Calculated properties

the gas-phase insertion IrH(CO)4 + SiCl2 → Ir(SiHCl2)(CO)4 | PW6B95-D3(BJ) on a saddle from the learned potential OrbMol-v2 (remark: not checked against measurements; DFT didn't confirm this saddle) | transition-state electronic energy relative to the separated reactants (singlet path): 100.7 kJ/mol
gas-phase ligand-exchange reaction VCl₄ + AlI₃ → VCl₃I + AlClI₂ | ωB97M-V on a saddle from the learned potential OrbMol-v2 (remark: not checked against measurements; DFT didn't confirm this saddle) | transition-state electronic energy relative to the separated reactants (doublet path): -44.3 kJ/mol
gas-phase ligand-exchange reaction MoO₂F₂ + TiCl₄ → MoO₂ClF + TiCl₃F | ωB97M-V on a saddle from the learned potential OrbMol-v2 (remark: not checked against measurements; DFT didn't confirm this saddle) | transition-state electronic energy relative to the separated reactants (singlet path, step 1 of 2): -14.9 kJ/mol
gas-phase ligand-exchange reaction PtF₆ + In(CH₃)₃ → Pt(CH₃)F₅ + In(CH₃)₂F | PBE0-D3(BJ) on a saddle from the learned potential OrbMol-v2 (remark: not checked against measurements; DFT didn't confirm this saddle; strong spin-orbit coupling is left out) | transition-state electronic energy relative to the separated reactants (triplet path, step 1 of 2): -296.1 kJ/mol
the gas-phase ligand exchange RuOF4 + GeH4 → RuH(O)F3 + GeH3F | PBE0-D3(BJ) on a saddle from the learned potential OrbMol-v2 (remark: not checked against measurements; DFT didn't confirm this saddle) | transition-state electronic energy relative to the separated reactants (singlet path): 25.5 kJ/mol
gas-phase ligand-exchange reaction TiHF₃ + AlH₃ → TiH₂F₂ + AlH₂F | PW6B95-D3(BJ) on a saddle from the learned potential OrbMol-v2 (remark: not checked against measurements; DFT didn't confirm this saddle) | transition-state electronic energy relative to the separated reactants (singlet path, step 2 of 2): -104.8 kJ/mol
bimolecular oxidative-addition reaction between IrCl₃(g) and Si₂H₆(g) producing Ir(SiH₃)₂Cl₃(g) | r2SCAN-D4 on a saddle from the learned potential OrbMol-v2 (remark: not checked against measurements; DFT didn't confirm this saddle; strong spin-orbit coupling is left out) | transition-state electronic energy relative to the separated reactants (singlet path): -104.3 kJ/mol
the gas-phase protolysis Ru(acac)2(CO)2 + HCOOH → Ru(HCOO)(acac)(CO)2 + Hacac, Hacac: acetylacetone (enol), acac: acetylacetonate | ωB97M-V on a saddle from the learned potential OrbMol-v2 (remark: not checked against measurements; DFT didn't confirm this saddle) | transition-state electronic energy relative to the separated reactants (singlet path): 16.1 kJ/mol
the gas-phase oxidative addition Ir(EtCp)(CO) + NH3 → IrH(EtCp)(NH2)(CO) | ωB97M-V on a saddle from the learned potential OrbMol-v2 (remark: not checked against measurements; DFT didn't confirm this saddle; strong spin-orbit coupling is left out) | transition-state electronic energy relative to the separated reactants (triplet path): 160.4 kJ/mol
protonolysis reaction Zr(CH₃O)₃Cl(g) + CH₃OH(g) → Zr(CH₃O)₄(g) + HCl(g) | PW6B95-D3(BJ) on a saddle from the learned potential OrbMol-v2 (remark: not checked against measurements; DFT didn't confirm this saddle) | transition-state electronic energy relative to the separated reactants (singlet path): 22.1 kJ/mol
protonolysis reaction Ta(CH₃)₃Cl₂(g) + N₂H₄(g) → Ta(NH₂NH)(CH₃)₃Cl(g) + HCl(g) | PBE0-D3(BJ) on a saddle from the learned potential OrbMol-v2 (remark: not checked against measurements; DFT didn't confirm this saddle) | transition-state electronic energy relative to the separated reactants (singlet path, step 1 of 2): -13.6 kJ/mol
gas-phase ligand-exchange reaction TaH₂(CH₃O)₃ + SiH₄ → TaH₃(CH₃O)₂ + SiH₃OCH₃ | ωB97M-V on a saddle from the learned potential OrbMol-v2 (remark: not checked against measurements; DFT didn't confirm this saddle) | transition-state electronic energy relative to the separated reactants (singlet path): 9.4 kJ/mol
vapor-phase conversion of TiCl₄ to Ti(CH₃C(O)O)Cl₃ by protonolysis with CH₃C(O)OH (byproduct HCl) | ωB97M-V on a saddle from the learned potential OrbMol-v2 (remark: not checked against measurements; DFT didn't confirm this saddle) | transition-state electronic energy relative to the separated reactants (singlet path): 9.4 kJ/mol
the gas-phase oxidative addition Rh(MeCp) + SiHCl3 → RhH(SiCl3)(MeCp) | PBE0-D3(BJ) on a saddle from the learned potential OrbMol-v2 (remark: not checked against measurements; DFT didn't confirm this saddle) | transition-state electronic energy relative to the separated reactants (triplet path, step 2 of 2): -154.2 kJ/mol
gas-phase silylation reaction ReF₆ + Si₂H₆ → Re(SiH₃)F₅ + SiH₃F | ωB97M-V on a saddle from the learned potential OrbMol-v2 (remark: not checked against measurements; DFT didn't confirm this saddle; strong spin-orbit coupling is left out) | transition-state electronic energy relative to the separated reactants (doublet path): 119.9 kJ/mol
gas-phase silylation TaH3Cp2 + SiH4 → TaH2(SiH3)Cp2 + H2 | ωB97M-V on a saddle from the learned potential OrbMol-v2 (remark: not checked against measurements; DFT didn't confirm this saddle) | transition-state electronic energy relative to the separated reactants (singlet path): 144.0 kJ/mol
the gas-phase oxidative addition CoCl2 + N2H4 → Co(NH2)2Cl2 | PBE0-D3(BJ) on a saddle from the learned potential OrbMol-v2 (remark: not checked against measurements; DFT didn't confirm this saddle) | transition-state electronic energy relative to the separated reactants (quartet path, step 2 of 2): 76.5 kJ/mol | transition-state electronic energy relative to the separated reactants (sextet path): 358.1 kJ/mol
bimolecular oxidative-addition reaction between Pt(CH₃)₂(CO)(g) and HI(g) producing PtH(CH₃)₂I(CO)(g) | ωB97M-V on a saddle from the learned potential OrbMol-v2 (remark: not checked against measurements; DFT didn't confirm this saddle) | transition-state electronic energy relative to the separated reactants (singlet path, step 2 of 2): -59.2 kJ/mol
gas-phase oxidative addition TaHCp2 + CH4 → TaH2(CH3)Cp2 | PBE0-D3(BJ) on a saddle from the learned potential OrbMol-v2 (remark: not checked against measurements; DFT didn't confirm this saddle; strong spin-orbit coupling is left out) | transition-state electronic energy relative to the separated reactants (triplet path): 312.1 kJ/mol
abstraction reaction F + Rh(Me-amd)(CO)₂ → HF + Rh(CH₃NC(CH₂)NCH₃)(CO)₂ (gas phase), Me-amd: N,N'-dimethylacetamidinate | PW6B95-D3(BJ) on a saddle from the learned potential OrbMol-v2 (remark: not checked against measurements; DFT didn't confirm this saddle) | transition-state electronic energy relative to the separated reactants (doublet path): -117.8 kJ/mol
protonolysis reaction RhCl(CO)₂(g) + CH₃SH(g) → Rh(CH₃S)(CO)₂(g) + HCl(g) | r2SCAN-D4 on a saddle from the learned potential OrbMol-v2 (remark: not checked against measurements; DFT didn't confirm this saddle) | transition-state electronic energy relative to the separated reactants (singlet path): -28.0 kJ/mol
gas-phase oxidative addition Ir(C2H4)Cp + Cl2 → Ir(C2H4)CpCl2 | PW6B95-D3(BJ) on a saddle from the learned potential OrbMol-v2 (remark: not checked against measurements; DFT didn't confirm this saddle) | transition-state electronic energy relative to the separated reactants (singlet path): -136.7 kJ/mol
MoBr₄ + SiCl₂ → Mo(SiBrCl₂)Br₃ (insertion, gas phase) | r2SCAN-D4 on a saddle from the learned potential OrbMol-v2 (remark: not checked against measurements; DFT didn't confirm this saddle) | transition-state electronic energy relative to the separated reactants (triplet path, step 2 of 2): -98.3 kJ/mol